First-principles data

DD-PBE0 on HSE06 geometries run on monoclinic HfO2 (space group P21/c), In on Hf's site next to a vacancy of O, charge +2, spin 1/2, on the O site with 3 Hf at a mean 2.08 Å, about C1 symmetry, nucleus: Hf with 7 O at 2.04 to 2.26 Å, 4.56 Å from the atom with the most spin (remark: the isotropic part lacks core polarization) finished: ¹⁷⁷Hf isotropic hyperfine parameter a_iso = 2.32 MHz, ¹⁷⁷Hf dipolar HFC A_dip (A∥ = A_iso + 2A_dip) = 1.57 MHz